DFT results

formula	symmetry	system	theory	minimum interatomic distance r_min for Ni-Ni pairs [Å]	d_min(Ni–Sc) [Å]	d_min(Ni–Al) [Å]	minimum interatomic distance r_min for Sc-Sc pairs [Å]	d_min(Sc–Al) [Å]	minimum interatomic distance r_min for Al-Al pairs [Å]
Al₃Sc	Pm3̄m	Ni randomly substituted for Al, 12.0 per 100 lattice sites, or 16% of the Al sites	GGA-PBEsol	2.74	2.58	2.51	3.65	2.71	2.67